Computed values

Formula	Space group	System	Theory	Remark	Result
orthorhombic Bi1 Cu3 Se4(010) surface	Pmn2_1, no. 31	13.7 Å film	DFT-PBEsol	-	density of states within about 0.2 eV of the Fermi level 0.722 states/eV per atom
Mg3YCu3	P63/m	(0001) surface, 8.7 Å film	DFT (LDA)	-	density of states within about 0.2 eV of the Fermi level 0.592 states/eV per atom
LuCuAs2	P4/nmm	-	DFT-HSE06	-	density of states within about 0.2 eV of the Fermi level 0.150 states/eV per atom
orthorhombic Al5 Sc6 Zn1(010) surface	Cmmm, no. 65	7.1 Å film	r²SCAN+D3(BJ)	-	density of states within about 0.2 eV of the Fermi level 0.859 states/eV per atom
ScAg4	I4/m	(110) surface, 13.8 Å film	DFT-HSE06	-	density of states within about 0.2 eV of the Fermi level 0.441 states/eV per atom
orthorhombic Al2 Ga1 Hf3 Ni1 Pd2	Amm2, no. 38	-	r²SCAN+rVV10	-	density of states within about 0.2 eV of the Fermi level 0.287 states/eV per atom
rhombohedral Mo7 Ta1	R-3m, no. 166	-	r²SCAN+D3(BJ)	-	density of states within about 0.2 eV of the Fermi level 0.446 states/eV per atom
tetragonal Rh1 Ta4(110) surface	I4/m, no. 87	10.1 Å film	DFT-PBEsol	-	density of states within about 0.2 eV of the Fermi level 1.284 states/eV per atom
Y2Nb2C3	C2/m	-	DFT-PBEsol	-	density of states within about 0.2 eV of the Fermi level 0.509 states/eV per atom; shear modulus (Hill average) 108.0 GPa; Young's modulus (Hill average) 262.8 GPa; Poisson's ratio (Hill average) 0.216; longitudinal speed of sound in a polycrystal 6.929 km/s; transverse speed of sound in a polycrystal 4.170 km/s
tetragonal Pd5 Sc4 Zr1	P4/mmm, no. 123	-	rev-vdW-DF2	-	density of states within about 0.2 eV of the Fermi level 0.789 states/eV per atom
tetragonal Pt2 Ta1(001) surface	I4/mmm, no. 139	8.4 Å film	DFT (LDA)	-	density of states within about 0.2 eV of the Fermi level 0.780 states/eV per atom
Nb5Cr4Fe	P4/mmm	(110) surface, 8.6 Å film	r²SCAN+rVV10	-	density of states within about 0.2 eV of the Fermi level 0.889 states/eV per atom; spin polarisation near the Fermi level -21.19 %; largest spin moment on one atom 2.864 μB
monoclinic Nb6 Ta2 Ti1(001) surface	C2/m, no. 12	20.1 Å film	DFT-PBEsol	-	density of states within about 0.2 eV of the Fermi level 1.422 states/eV per atom
orthorhombic Al2 Au6 Cu1	Fmmm, no. 69	-	DFT-PBEsol	-	density of states within about 0.2 eV of the Fermi level 0.285 states/eV per atom; shear modulus (Hill average) 27.62 GPa; Young's modulus (Hill average) 78.27 GPa; Poisson's ratio (Hill average) 0.417; longitudinal speed of sound in a polycrystal 3.577 km/s; transverse speed of sound in a polycrystal 1.350 km/s
tetragonal Cu1 Ga3 Gd1(100) surface	I4mm, no. 107	4.1 Å film	DFT-r2SCAN	doubtful	density of states within about 0.2 eV of the Fermi level 0.345 states/eV per atom
tetragonal Ag1 La1 Pd1 Sn2(100) surface	P4/nmm, no. 129	9.1 Å film	HISS	-	density of states within about 0.2 eV of the Fermi level 0.533 states/eV per atom